Formula; Space group; Theory; Bulk modulus [GPa]
Y4AsP2; Cmcm; DFT-r2SCAN; 80
lithium ytterbium tetrafluoride; I41/a; DFT-r2SCAN; 91
La2MnIr4As3 (lanthanum manganese iridium arsenide); P-4m2; DFT-r2SCAN; 162
Sr2MnZrO6 (strontium manganese zirconium oxide); Fm-3m; r2SCAN+U; 179
BaFeRuO6; P312; r2SCAN+U; 79
Na4CoO3; Cc; r2SCAN+U; 52
Ir-Pd-Cu-Ga compound IrPdCuGa; F-43m; DFT-r2SCAN; 215
Ca2Ni3AgAs4 (calcium nickel silver arsenide); P-4m2; DFT-r2SCAN; 100